Calculated properties

crystal & space group & case & method & remark & result \\
\hline
amorphous InGaZnO4 (cooled at 270 K/ps) & - & O atom (bonded to 4 Zn; 2.75 Å from the defect) at an O vacancy holding one H (charge +1; as H on metal; the missing O was bonded to 1 In, 1 Ga and 2 Zn; nearest metals Ga at 1.9 Å, Zn at 2.0 Å, In at 2.1 Å, Zn at 2.6 Å and Ga at 3.5 Å) & DFT (r2SCAN) & not checked against measurements; a learned potential made the glass; without the cell's charged background, about 0.2 eV higher per unit of positive charge; with the core hole its sign may differ & ΔE$_{B}$(O 1s, initial state) with respect to the pristine-film O average -0.30 eV; initial-state oxygen 1s core-electron binding energy minus that of the same atom without the defect -0.02 eV \\
OH-terminated amorphous SiO$_{2}$ (4.1 OH nm⁻²) & - & band of the O-H stretch of OH bonded to Si (2 modes per cell) at the reacting site before the step O-H* + SiMe3Cl → O-SiMe2Cl* + CH4, lateral cell size 1.5 nm² & DFT (PBEsol) & not checked against measurements; one small patch, and a learned potential made the glass; rough, from few k-points & IR band intensity per simulation cell (sum over both field directions parallel to the surface) 160 km/mol \\
a-HfO$_{2}$ with a surface OH coverage of 6.7 per nm² & - & reaction [C2H5O]* + Hf(NMe2)4 → NMe2* + [C2H5O]Hf(NMe2)3 (Hf(NMe2)4 = tetrakis(dimethylamido)hafnium) at a full inhibitor layer of ethanol (bound by EtOH + OH* → C2H5O* + H2O; 5.9 per nm²), A = 1.19 nm², P = 10 Pa & transition-state theory on rev-vdW-DF2//r2SCAN+rVV10 & not checked against measurements; from a constrained structure, not a true saddle; one patch of a glass that a learned potential made; with estimated vibrations & log₁₀ of the net reaction rate per surface site (s⁻¹) at 150 °C, side reactions ignored -32.5; log₁₀ of the net reaction rate per surface site (s⁻¹) at 250 °C, side reactions ignored -27.8; log₁₀ of the net reaction rate per surface site (s⁻¹) at 350 °C, side reactions ignored -24.6 \\
diamond cubic Si & Fd-3m & Sb on Si's site next to Se on Si's site, charge +1, atom: Sb with 3 Si at 2.55 Å, part of the defect & HSE06 ΔSCF on r2SCAN geometries & such values missed their lab check, which had only other elements; one k-point can split like atoms by about 0.3 eV & Sb 3d core-level binding energy shift relative to substitutional Sb on the Si site in charge state +1 -0.97 eV \\
Ru (ruthenium) & #194 & free-standing 0.64 nm thick (0001) film, thickness of 3 atomic planes & PBEsol on rescaled r2SCAN geometries & - & N(E$_{F}$) 0.928 states/(eV atom) \\
an isolated pair of neutral F and Ti atoms & - & lowest electronic state found, relative to the separate atoms & scalar-relativistic LDA & not checked against measurements & energy relative to the separated atoms at R = 0.9 Å 43.27 eV; energy relative to the separated atoms at R = 1 Å 24.49 eV; energy relative to the separated atoms at R = 1.1 Å 12.22 eV; energy relative to the separated atoms at R = 1.2 Å 3.981 eV; energy relative to the separated atoms at R = 1.3 Å -1.241 eV; energy relative to the separated atoms at R = 1.4 Å -4.378 eV \\